Computed values

Formula  System  Method  Remark  Result
amorphous In-Ga-Zn oxide (In:Ga:Zn = 1:3:6)  O atom (neighbours Ga at 1.86 Å (which has 4 O), Ga at 1.86 Å (4 O), Zn at 2.06 Å (4 O); 2.3 Å from the defect) at an O vacancy (charge +2; the missing O was bonded to 1 In, 1 Ga and 1 Zn; nearest metals Ga at 2.3 Å, Zn at 2.4 Å, In at 2.5 Å, Ga at 2.7 Å and Zn at 3.2 Å), 1 eV broadening, energy scale calibrated to ZnO's measured peak  LAK with a full core hole on r²SCAN geometries  not checked against measurements; a learned potential made the glass  O K-edge XAS peak cross-section (1st of 2 peaks) 0.90 Mb; O K-edge absorption cross section at the 2nd of 2 peaks 0.53 Mb
InGaZnO4 in a low-density amorphous state at 4.75 g/cm³  O atom (neighbours Ga at 1.89 Å (which has 4 O), Ga at 1.90 Å (4 O), In at 2.15 Å (5 O)), defect-free, quenched sample 2, 1 eV broadening, energy scale calibrated to ZnO's measured peak  r²SCAN with a full core hole  not checked against measurements; a learned potential made the glass  O K-edge XAS peak cross-section (1st of 3 peaks) 1.18 Mb; O K-edge absorption cross section at the 2nd of 3 peaks 0.99 Mb; O K-edge absorption cross section at the 3rd of 3 peaks 0.77 Mb
a-In–Ga–Zn–O with cation ratio In:Ga:Zn = 1:3:2  O atom (neighbours Ga at 1.85 Å (which has 4 O), Ga at 1.99 Å (4 O), Zn at 1.99 Å (4 O), In at 2.37 Å (5 O); 2.45 Å from the defect) at an O vacancy (charge 0; the missing O was bonded to 2 In and 1 Ga; nearest metals In at 1.6 Å, Ga at 1.9 Å, In at 2.0 Å, Ga at 3.2 Å and Ga at 3.2 Å), 1 eV broadening, energy scale calibrated to ZnO's measured peak  r²SCAN with half a core hole  not checked against measurements; a learned potential made the glass  O K-edge XAS peak cross-section (1st of 2 peaks) 1.30 Mb; O K-edge absorption cross section at the 2nd of 2 peaks 0.48 Mb
a-In–Ga–Zn–O with cation ratio In:Ga:Zn = 10:1:1  O atom (neighbours Ga at 1.87 Å (which has 4 O), In at 2.11 Å (4 O), In at 2.15 Å (5 O); 2.5 Å from the defect) at an O vacancy (charge 0; the missing O was bonded to 3 In; nearest metals In at 1.8 Å, In at 2.3 Å, In at 2.3 Å, In at 3.1 Å and In at 3.6 Å), 1 eV broadening, energy scale calibrated to ZnO's measured peak  LAK with a full core hole on r²SCAN geometries  not checked against measurements; a learned potential made the glass; it may ionize in a larger cell  O K-edge XAS peak cross-section (1st of 3 peaks) 0.91 Mb; O K-edge absorption cross section at the 2nd of 3 peaks 0.88 Mb; O K-edge absorption cross section at the 3rd of 3 peaks 0.34 Mb
amorphous In-Ga-Zn oxide (In:Ga:Zn = 1:1:2)  O atom (neighbours Zn at 1.90 Å (which has 3 O), Zn at 1.98 Å (4 O), Zn at 2.00 Å (4 O), In at 2.24 Å (6 O); 2.55 Å from the defect) at an O vacancy (charge +2; the missing O was bonded to 2 In and 2 Zn; nearest metals Zn at 2.1 Å, In at 2.1 Å, In at 2.5 Å, Zn at 2.7 Å and Zn at 3.3 Å), 1 eV broadening, energy scale calibrated to ZnO's measured peak  r²SCAN with half a core hole  not checked against measurements; a learned potential made the glass  O K-edge XAS peak cross-section (1st of 3 peaks) 1.00 Mb; O K-edge absorption cross section at the 2nd of 3 peaks 0.87 Mb; O K-edge absorption cross section at the 3rd of 3 peaks 0.56 Mb
indium zinc oxide (amorphous, 1 In per 1 Zn)  O atom (neighbours Zn at 1.98 Å (which has 4 O), Zn at 1.99 Å (4 O), In at 2.12 Å (6 O), In at 2.38 Å (6 O)), defect-free, quenched sample 3, 1 eV broadening, energy scale calibrated to ZnO's measured peak  LAK with a full core hole on r²SCAN geometries  not checked against measurements; a learned potential made the glass  O K-edge XAS peak cross-section (1st of 2 peaks) 1.23 Mb; O K-edge absorption cross section at the 2nd of 2 peaks 0.70 Mb
amorphous In-Ga oxide (In:Ga = 1:1)  O atom (of a hydroxyl; neighbours Ga at 1.95 Å (which has 5 O), In at 2.09 Å (6 O), In at 2.49 Å (6 O); H at 0.971 Å; 0.97 Å from the defect) at interstitial H (charge +1; as a hydroxyl; nearest metals Ga at 2.5 Å, Ga at 2.6 Å, In at 2.7 Å, In at 3.0 Å and In at 3.0 Å), 1 eV broadening, energy scale calibrated to ZnO's measured peak  r²SCAN with half a core hole  not checked against measurements; a learned potential made the glass  O K-edge XAS peak cross-section (1st of 3 peaks) 1.37 Mb; O K-edge absorption cross section at the 2nd of 3 peaks 0.90 Mb; O K-edge absorption cross section at the 3rd of 3 peaks 0.90 Mb